Simulation summary

SnGeSeTe (space group Pm, no. 6), free-standing 2D crystal, 2 layers / LDA (remark: doubtful: the gap is so narrow that the bands may be crossed or inverted) / calculated energy gap: 0.1 eV
SnSi$_{2}$ (space group P$\bar{3}$m1, no. 164), (11$\bar{2}$0) slab, 6.2 Å film, hydrogen-capped / GGA-PBE / calculated energy gap: 1.5 eV
ZnHg$_{3}$MgTe$_{5}$ (space group Imm2, no. 44) / PBE+D3(BJ) / calculated HOMO-LUMO gap: 0.133 eV
rutile-type ruthenium dioxide, under +1% of biaxial strain in the (001) plane / BLYP / average DOS within approximately ±0.4 eV of the Fermi level: 0.652 states/eV per atom
Sn$_{2}$Ni$_{2}$TiHf (space group Pmn2$_{1}$, no. 31) / GGA-PBE / heat of formation: -0.6 eV per atom
beta-tin nitride, (0001) slab, 3.5 Å film / GGA-PBE / mean nearest-neighbour distance: 2.037 Å / slab thickness between the outermost nuclei: 3.034 Å / smallest interatomic separation: 2.023 Å
TiZr$_{3}$O$_{8}$ (space group I$\bar{4}$2m, no. 121) / r2SCAN+rVV10 / volume per atom: 11 Å^3/atom
CoNiSi4 (space group R-3m), Al substituting for Si (next to 4 Ni), 12.5% Al / r²SCAN / average DOS within approximately ±0.4 eV of the Fermi level: 0.251 states/eV per atom